Simulation summary

crystal, case, functional, isotropic ¹⁴N hyperfine coupling a [MHz], axial ¹⁴N hyperfine coupling b (A∥ = a + 2b) [MHz], quadrupole coupling eQVzz/h of ¹⁴N [MHz], net spin on the atom (in its Voronoi cell) [electrons]
beta-Si₃N₄, "C-Al pair (C(Si)–Al(Si)), charge 0, spin 1/2, about C1 symmetry, nucleus: N with 2 Si at 1.71 Å and 1 Al at 1.84 Å, 2.71 Å from the atom with the most spin", DD-PBE0 on HSE06 geometries, 11.8, 6.80, 0.98, 0.121